Simulation summary

Task: estimate the LDA result for the (10-11) surface plane of GeBi2S2Te2 (R-3m, no. 166) (3.5 Å film).
Answer: surface formation energy 0.5 J/m2

Task: estimate the PBEsol result for the (0 1 0) surface plane of ordered Zr0.5Ti0.5Ge (Amm2, no. 38) (3.9 Å film) (remark: doubtful: it includes the strain energy of another functional's geometry).
Answer: surface formation energy 1.9 J/m2

Q: What does PET-OMat-S (machine-learned potential) give for the (1 1 1) surface plane of niobium-three-tin (Pm-3m, no. 221) (9.6 Å film)?
A: The surface formation energy is 1.6 J/m2.

Task: estimate the PBE result for the (101) surface of CaCo2As2 (I4/mmm) (11.2 Å film).
Answer: surface formation energy 1.0 J/m2

Q: What does PET-OMat-S (machine-learned potential) give for the (001) surface of Co2Cu (P2/m) (18.2 Å film)?
A: The surface formation energy is 1.7 J/m2.

Task: estimate the PET-OMat-S (machine-learned potential) result for the (11-20) surface plane of CuPt-ordered InP0.5As0.5 (6.3 Å film).
Answer: surface formation energy 0.5 J/m2

Q: What does PBEsol give for the (1 0 0) surface plane of ordered Ta0.5Nb0.5N (Imm2, no. 44) (7.3 Å film)?
A: The surface formation energy is 3.3 J/m2.

Task: estimate the PBEsol result for the (11-20) surface plane of ZnSnCTe (R3m, no. 160) (5.6 Å film).
Answer: surface formation energy -0.3 J/m2

Q: What does PET-OMAD-S (machine-learned potential) give for the (0 1 0) surface plane of Pt2AuAg (C2/m, no. 12) (5.6 Å film)?
A: The surface formation energy is 1.8 J/m2.

Task: estimate the PBE result for the (1 1 1) surface plane of fluorite-type lutetium dihydride (14.5 Å film).
Answer: surface formation energy 0.9 J/m2

Q: What does MACE-MPA-0 (machine-learned potential) give for the (11-20) surface of In3NAs2 (P3m1) (6.0 Å film)?
A: The surface formation energy is 0.4 J/m2.

Task: estimate the PBE+U result for the (0 0 1) surface plane of zinc tin trioxide (C2/m, no. 12) (17.6 Å film) (remark: doubtful: it includes the strain energy of another functional's geometry).
Answer: surface formation energy 0.7 J/m2